Computed values

Q: What does PBEsol on HSE06 geometries give for the Sr_Hf-v_O complex in monoclinic HfO2 [P2_1/c] (charge +1, spin 1/2, on the O site with 3 Hf at a mean 2.08 Å, about C1 symmetry, nucleus: Hf with 7 O at 2.06 to 2.24 Å, 3.54 Å from the atom with the most spin) (remark: this charge is never the stable one)?
A: The Voronoi spin population of the atom is -0.003 electrons.